Computed values

Compound & Space group & Case & Method & Remark & Result \\
\hline
orthorhombic LaIrAl2 & Cmcm, no. 63 & (110)-oriented surface, 7.8 Å film & PBEsol & - & surface energy 1.6 J/m^2 \\
orthorhombic RbKAgP & Amm2, no. 38 & neutral Ag vacancy, 32-atom cell & r²SCAN & - & maximum atomic displacement in the host lattice 0.132 Å \\
Pd2Cu3 & C2/m & neutral Cu vacancy (site 1 of 2), 30-atom cell, Cu-rich & r²SCAN & - & defect formation enthalpy ΔH_f 1.2 eV \\
tetragonal Fe2Co3Pt5 & P4/mmm, no. 123 & Ir dopant on a Pt site (site 1 of 3), 5% Ir & r²SCAN & - & average DOS within approximately ±0.4 eV of the Fermi level 0.724 states/eV per atom; spin polarization near the Fermi level -55.85 %; net μ_spin per cell 57.4 μB; maximum atom-resolved spin moment 3.192 μB \\
monoclinic SnH2F2 & P21, no. 4 & Ga dopant on a Sn site, 1 in 6 & optPBE-vdW & doubtful: differences from other cells or methods may come from unequal k-meshes, smearings or other settings & maximum atom-resolved spin moment 0.421 μB \\
monoclinic BaPt4Pd8 & C2/m, no. 12 & neutral antisite Pt on the Pd sublattice (14-fold site), 26-atom cell & PBEsol & - & average DOS within approximately ±0.4 eV of the Fermi level 1.195 states/eV per atom \\
WAu & Pm-3m & (110) surface, 13.6 Å film & PBEsol & - & average DOS within approximately ±0.2 eV of the Fermi level 1.039 states/eV per atom \\
SnGe8C & R3m & - & PET-MAD-S 1.6 (machine-learned potential) & - & elastic stiffness constant C44 35.22 GPa; polycrystalline Poisson's ratio ν (Hill average) 0.261; Vickers hardness predicted by an empirical model 5.760 GPa; polycrystalline longitudinal sound velocity 4.669 km s⁻¹; transverse elastic wave velocity in the polycrystal 2.654 km s⁻¹; Debye temperature derived from elastic moduli 314.3 K \\
Fr8HfZrTe8 & Amm2 & - & HSE06 & - & mean nearest-neighbour (NN) distance of zirconium for a coordination number of 4 2.742 Å \\
orthorhombic Cd2Mg5ZnTe8 & Amm2, no. 38 & - & mTASK & - & computed band gap E_g 3.2 eV \\
hexagonal AuAl & P63/mcm, no. 193 & (0001)-oriented surface, 9.5 Å film & r2SCAN+SOC & - & surface energy 1.0 J/m^2 \\
IrPTe & P213 & (001) surface, 12.0 Å film & SG4 & - & ionization potential (IP) 4.8 eV \\
Li4Sr4As3P & Pm & - & PBEsol & - & mean atomic volume 22 Å^3/atom \\
rhombohedral Zr2VAl3 & R-3m, no. 166 & neutral antisite Al on the Zr sublattice, 24-atom cell, from the pure elements & r²SCAN & - & defect formation enthalpy ΔH_f 0.8 eV \\
tetragonal PdZn8 & I4/mmm, no. 139 & (110)-oriented surface, 11.5 Å film & LDA & - & work function 4.0 eV \\
Sn7Si5 & Pm & - & PBEsol+D3(BJ) & - & computed gap between the highest occupied and lowest unoccupied levels 0.000 eV \\